Q: What does PBEsol against the same mixture give for Li₅Ga₂ (R-3m) (compare: mixture)?
A: The ΔE vs. competing-phase mixture (PBEsol) is -1 meV atom⁻¹.